crystal  symmetry  functional  principal EFG component Vzz at the Ga site [×10²¹ V/m²]  Ga-site field-gradient asymmetry parameter  magnitude of the Ga quadrupole coupling constant [MHz]  Ga NQR frequency ν_NQR (highest line) [MHz]
V6Cr5Ga  Immm, No. 71  r²SCAN  1.19  0.33  4.91  2.50